DFT results

* LaPdCu (space group P-6m2): r2SCAN real part of the dielectric function at 633 nm 3.8, Im(ε) at 633 nm 13
* LuTl$_{3}$ (space group Pm-3m): r2SCAN electronic density of states N(E$_{F}$) with SO coupling 0.55 per eV per atom
* Hg$_{2}$InCl (space group Cmcm): r2SCAN+rVV10 average net Bader charge per Hg atom -0.03 e, average net Bader charge per In atom 0.79 e, average net Bader charge per Cl atom -0.73 e
* Mg$_{3}$TiTa$_{3}$N$_{8}$ (space group R-3m): r2SCAN (remark: metallic, and in good metals electrons carry most of the heat) Pugh's ductility index (B/G) 1.41, speed of sound (longitudinal) 7.10 km/s, transverse acoustic velocity 4.29 km/s, mean acoustic wave velocity 4.74 km/s, Debye characteristic temperature 637 K, κ$_{ph}$,min 1.8 W/m-K
* ScNiRuAl (space group F-43m): r2SCAN reflectance trough wavelength 500 nm, reflectance R(λ$_{dip}$) 40 %
* C$_{10}$H$_{11}$NO$_{2}$ (space group P-1): r2SCAN+rVV10 elastic constant C$_{45}$ 5.9 GPa, elastic constant C$_{46}$ 2.5 GPa, elastic constant C$_{56}$ 0.5 GPa
* HgFeF$_{6}$ (space group P-1): r2SCAN+U shifted to the HSE06 gap calculated absorption edge offset above E$_{g}$ 0.13 eV, photon energy hν at the 10 per micron onset of direct absorption 2.44 eV, linear absorption coefficient (direct transitions, 589 nm) 0.00 per μm, maximum theoretical PV efficiency for a 0.5-micrometer-thick absorber (direct absorption only) 14.0 %
* Pb$_{3}$(XeF$_{2}$)$_{11}$(PF$_{6}$)$_{6}$ (space group C2/m): HSE06 calculated smallest valence-to-conduction band separation at the same k-point 4.41 eV, calculated band gap with SOC 4.25 eV, calculated min. direct gap (incl. SOC) 4.25 eV
* alpha-BaTi(PO$_{4}$)$_{2}$: r2SCAN density of states effective mass for electrons 6.6 m_0, effective density of states for electrons at T = 300 K 4.2e+20 cm^-3, energy separation between the two lowest conduction bands 0.15 eV, effective hole mass 2.6 m_0, m*$_{DOS}$,h 4.7 m_0, 300 K effective density of valence-band states N$_{V}$ 2.6e+20 cm^-3
* Sc$_{4}$PNS$_{2}$ (space group P2/m): r2SCAN average net Bader charge per Sc atom 1.70 e, average net Bader charge per P atom -1.87 e, average net Bader charge per N atom -1.99 e, average net Bader charge per S atom -1.47 e
* LaCoSn$_{3}$ (space group Cmmm): r2SCAN Co–Sn nearest-neighbor distance 2.49 Å, La–Sn nearest-neighbor distance 3.37 Å
* CaLa$_{2}$Rh$_{4}$Ga$_{3}$ (space group P-4m2): r2SCAN formation energy per atom -0.8 eV/atom